Calculated properties

r2SCAN meta-GGA predicts that Ra3HgGe2O8 (space group P-3m1, No. 164) has a mean net atomic charge of Ra from Bader analysis of 1.65 e, a mean net atomic charge of Hg from Bader analysis of 1.13 e, a mean net atomic charge of Ge from Bader analysis of 2.37 e and a mean net atomic charge of O from Bader analysis of -1.35 e.
r2SCAN meta-GGA gives Pr2Te4O11 (space group C2/c, No. 15) a mean net atomic charge of Pr from Bader analysis of 2.33 e, a mean net atomic charge of Te from Bader analysis of 2.34 e and a mean net atomic charge of O from Bader analysis of -1.28 e.
r2SCAN meta-GGA gives Ti6MoIr5 (space group Cmmm, No. 65) a mean net atomic charge of Ti from Bader analysis of 1.50 e, a mean net atomic charge of Mo from Bader analysis of -0.56 e and a mean net atomic charge of Ir from Bader analysis of -1.68 e.
r2SCAN meta-GGA gives Ta4Cr2Ge3C3 (space group C2/c, No. 15) a mean net atomic charge of Ta from Bader analysis of 1.55 e, a mean net atomic charge of Cr from Bader analysis of 1.01 e, a mean net atomic charge of Ge from Bader analysis of -0.85 e and a mean net atomic charge of C from Bader analysis of -1.88 e.
r2SCAN meta-GGA gives YPtCuSi2 (space group I-4m2) a mean net atomic charge of Y from Bader analysis of 1.75 e, a mean net atomic charge of Pt from Bader analysis of -1.69 e, a mean net atomic charge of Cu from Bader analysis of -0.11 e and a mean net atomic charge of Si from Bader analysis of 0.03 e.
r2SCAN meta-GGA gives monoclinic BiScO3 a mean net atomic charge of Bi from Bader analysis of 1.88 e, a mean net atomic charge of Sc from Bader analysis of 2.11 e and a mean net atomic charge of O from Bader analysis of -1.33 e.
r2SCAN meta-GGA predicts that Hf3Ti2Bi4 (space group C2/m) has a mean net atomic charge of Hf from Bader analysis of 1.13 e, a mean net atomic charge of Ti from Bader analysis of 0.74 e and a mean net atomic charge of Bi from Bader analysis of -1.21 e.
r2SCAN meta-GGA gives ZrNb2Ir (space group F-43m, No. 216) a mean net atomic charge of Zr from Bader analysis of 1.34 e, a mean net atomic charge of Nb from Bader analysis of 0.40 e and a mean net atomic charge of Ir from Bader analysis of -2.15 e.
r2SCAN meta-GGA gives MoCrRh4 (space group Amm2, No. 38) a mean net atomic charge of Mo from Bader analysis of 0.86 e, a mean net atomic charge of Cr from Bader analysis of 0.90 e and a mean net atomic charge of Rh from Bader analysis of -0.44 e.
r2SCAN+U gives KMnHP3O10 (space group C2/c, No. 15) a mean net atomic charge of K from Bader analysis of 0.92 e, a mean net atomic charge of Mn from Bader analysis of 1.99 e, a mean net atomic charge of H from Bader analysis of 0.68 e, a mean net atomic charge of P from Bader analysis of 3.89 e and a mean net atomic charge of O from Bader analysis of -1.52 e.
r2SCAN meta-GGA gives Ca2PdAg (space group Fm-3m, No. 225) a mean net atomic charge of Ca from Bader analysis of 1.34 e, a mean net atomic charge of Pd from Bader analysis of -1.55 e and a mean net atomic charge of Ag from Bader analysis of -1.13 e.
r2SCAN+rVV10 gives Rb3Ac3UTe8 (space group R-3m, No. 166) a mean net atomic charge of Rb from Bader analysis of 0.79 e, a mean net atomic charge of Ac from Bader analysis of 1.92 e, a mean net atomic charge of U from Bader analysis of 1.84 e and a mean net atomic charge of Te from Bader analysis of -1.25 e.
r2SCAN+U predicts that CuCoAlO4 (space group P4_1, No. 76) has a mean net atomic charge of Cu from Bader analysis of 1.24 e, a mean net atomic charge of Co from Bader analysis of 1.50 e, a mean net atomic charge of Al from Bader analysis of 2.58 e and a mean net atomic charge of O from Bader analysis of -1.33 e.
r2SCAN meta-GGA gives BaCaNb4O12 (space group P4/mmm) a mean net atomic charge of Ba from Bader analysis of 1.59 e, a mean net atomic charge of Ca from Bader analysis of 1.68 e, a mean net atomic charge of Nb from Bader analysis of 2.91 e and a mean net atomic charge of O from Bader analysis of -1.24 e.
r2SCAN+rVV10 gives CsBiIn2I6 (space group R3, No. 146) a mean net atomic charge of Cs from Bader analysis of 0.84 e, a mean net atomic charge of Bi from Bader analysis of 1.18 e, a mean net atomic charge of In from Bader analysis of 0.63 e and a mean net atomic charge of I from Bader analysis of -0.55 e.
r2SCAN meta-GGA predicts that Sc3ZrZn8 (space group P3m1) has a mean net atomic charge of Sc from Bader analysis of 1.43 e, a mean net atomic charge of Zr from Bader analysis of 1.04 e and a mean net atomic charge of Zn from Bader analysis of -0.67 e.
r2SCAN meta-GGA gives Pd7Pt2Ga2 (space group Imm2, No. 44) a mean net atomic charge of Pd from Bader analysis of -0.13 e, a mean net atomic charge of Pt from Bader analysis of -0.28 e and a mean net atomic charge of Ga from Bader analysis of 0.74 e.
r2SCAN+rVV10 gives Li2AgOsCl8 (space group P-1, No. 2) a mean net atomic charge of Li from Bader analysis of 0.90 e, a mean net atomic charge of Ag from Bader analysis of 0.71 e, a mean net atomic charge of Os from Bader analysis of 1.64 e and a mean net atomic charge of Cl from Bader analysis of -0.52 e.
r2SCAN+rVV10 predicts that K3Sm2DyS6 (space group C2/m) has a mean net atomic charge of K from Bader analysis of 0.80 e, a mean net atomic charge of Sm from Bader analysis of 1.95 e, a mean net atomic charge of Dy from Bader analysis of 1.97 e and a mean net atomic charge of S from Bader analysis of -1.38 e.
r2SCAN meta-GGA predicts that LaRh2Bi2 (space group P4/nmm, No. 129) has a mean net atomic charge of La from Bader analysis of 1.58 e, a mean net atomic charge of Rh from Bader analysis of -0.79 e and a mean net atomic charge of Bi from Bader analysis of 0.00 e.
r2SCAN meta-GGA predicts that Mg6PdO8 (space group Fm-3m, No. 225) has a mean net atomic charge of Mg from Bader analysis of 1.75 e, a mean net atomic charge of Pd from Bader analysis of 1.35 e and a mean net atomic charge of O from Bader analysis of -1.48 e.
r2SCAN meta-GGA predicts that Li2AlF5 (space group Cmcm, No. 63) has a mean net atomic charge of Li from Bader analysis of 0.92 e, a mean net atomic charge of Al from Bader analysis of 2.64 e and a mean net atomic charge of F from Bader analysis of -0.90 e.
r2SCAN+rVV10 predicts that KTlHfTe3 (space group P2_1/m, No. 11) has a mean net atomic charge of K from Bader analysis of 0.79 e, a mean net atomic charge of Tl from Bader analysis of 0.45 e, a mean net atomic charge of Hf from Bader analysis of 1.86 e and a mean net atomic charge of Te from Bader analysis of -1.03 e.
r2SCAN meta-GGA predicts that LaIr5Si2 (space group Immm) has a mean net atomic charge of La from Bader analysis of 1.66 e, a mean net atomic charge of Ir from Bader analysis of -0.93 e and a mean net atomic charge of Si from Bader analysis of 1.50 e.
r2SCAN meta-GGA gives GdMoO4Br (space group P-1, No. 2) a mean net atomic charge of Gd from Bader analysis of 2.23 e, a mean net atomic charge of Mo from Bader analysis of 2.76 e, a mean net atomic charge of O from Bader analysis of -1.08 e and a mean net atomic charge of Br from Bader analysis of -0.69 e.
r2SCAN meta-GGA gives ZnInRhO4 (space group Imma, No. 74) a mean net atomic charge of Zn from Bader analysis of 1.34 e, a mean net atomic charge of In from Bader analysis of 1.95 e, a mean net atomic charge of Rh from Bader analysis of 1.33 e and a mean net atomic charge of O from Bader analysis of -1.15 e.
r2SCAN meta-GGA predicts that MnPd2Cu5 (space group Pbam, No. 55) has a mean net atomic charge of Mn from Bader analysis of 0.83 e, a mean net atomic charge of Pd from Bader analysis of -0.52 e and a mean net atomic charge of Cu from Bader analysis of 0.04 e.
r2SCAN+rVV10 gives Ba5GeO4Br6 (space group C2/c, No. 15) a mean net atomic charge of Ba from Bader analysis of 1.58 e, a mean net atomic charge of Ge from Bader analysis of 2.34 e, a mean net atomic charge of O from Bader analysis of -1.38 e and a mean net atomic charge of Br from Bader analysis of -0.79 e.
r2SCAN meta-GGA predicts that CoZnGe (space group P4/nmm) has a mean net atomic charge of Co from Bader analysis of -0.20 e, a mean net atomic charge of Zn from Bader analysis of 0.38 e and a mean net atomic charge of Ge from Bader analysis of -0.19 e.
r2SCAN meta-GGA predicts that MgRu3Si2 (space group P4/mmm, No. 123) has a mean net atomic charge of Mg from Bader analysis of 1.58 e, a mean net atomic charge of Ru from Bader analysis of -1.10 e and a mean net atomic charge of Si from Bader analysis of 0.86 e.
r2SCAN meta-GGA predicts that Mg2ZrZn9 (space group R-3m, No. 166) has a mean net atomic charge of Mg from Bader analysis of 1.57 e, a mean net atomic charge of Zr from Bader analysis of 1.37 e and a mean net atomic charge of Zn from Bader analysis of -0.50 e.
r2SCAN+U predicts that La3AgMn4O12 (space group P2, No. 3) has a mean net atomic charge of Ag from Bader analysis of 0.69 e, a mean net atomic charge of La from Bader analysis of 2.17 e, a mean net atomic charge of Mn from Bader analysis of 1.91 e and a mean net atomic charge of O from Bader analysis of -1.24 e.